Simulation summary

With r2SCAN meta-GGA, we obtain for ordered Hf₀.₅Ti₀.₅C [R-3m] a crystal density of 9.17 g/cm^3, an energy relative to competing phases of 47 meV atom⁻¹, a cohesive energy of 7.55 eV per atom and a DOS(E_F) of 0.12 per eV per atom.

Calculations on Y₂IrGa₃ [P6₃/mmc] with r2SCAN meta-GGA yield a crystal density of 8.10 g/cm^3, an energy relative to competing phases of 4 meV atom⁻¹, a cohesive energy of 4.84 eV per atom and a DOS(E_F) of 0.30 per eV per atom.